Simulation summary

Calculations on a neutral missing iron atom in Fe3RhZr2 (P63/mmc) (36-atom cell, from the pure elements) with PBEsol (remark: doubtful) yield a formation energy of 2.49 eV. With PET-OMat-S (machine-learned potential), we obtain for neutral palladium on the gold site (7-fold site) in AgAu2Ba6Pd (R3) (30-atom cell, from the pure elements) a formation energy of 0.39 eV. Calculations on neutral tin on the silicon site (site 5 of 5) in C2Ge4Si5Sn (P1) (24-atom cell, from the pure elements) with HSE06 (remark: doubtful: it includes the strain energy of another functional's geometry) yield a formation energy of 0.79 eV. Calculations on a neutral B interstitial in Pd12AgSn3 (P4/mmm) (32-atom cell, from the pure elements) with r2SCAN yield a formation energy of -0.41 eV. Calculations on neutral zinc on the cadmium site (site 2 of 2) in Cd2MgS7Zn4 (Cm) (28-atom cell, from the pure elements) with r²SCAN+D3(BJ) yield a formation energy of -0.31 eV. Calculations on neutral arsenic on the phosphorus site (site 2 of 4) in ordered GaP0.5As0.5 (P1) (32-atom cell, from the pure elements) with LDA (remark: doubtful: it includes the strain energy of another functional's geometry) yield a formation energy of 0.12 eV. With SevenNet-l3i5 (machine-learned potential), we obtain for a neutral nitrogen interstitial in NWZr (P4/nmm) (24-atom cell, from the pure elements) a formation energy of -2.44 eV. Calculations on a neutral sulfur interstitial in Mo3SSe7Ta (P3m1) (36-atom cell, from the pure elements) with rev-vdW-DF2 yield a formation energy of 1.34 eV. With MACE-MPA-0 (machine-learned potential), we obtain for a neutral missing nickel atom in In2NiPd (Fm-3m) (32-atom cell, from the pure elements) a formation energy of -0.13 eV. With PBEsol, we obtain for a neutral missing aluminum atom in chalcopyrite silver aluminum sulfide (40-atom cell, from the pure elements) a formation energy of 5.55 eV. Calculations on a neutral Co-on-Zn antisite in CoZnO2 (Pc) (32-atom cell, from the pure elements) with PBEsol yield a formation energy of 1.70 eV. With PBEsol, we obtain for a neutral missing bismuth atom in BiSbTe (Pnma) (24-atom cell, from the pure elements) a formation energy of 1.25 eV.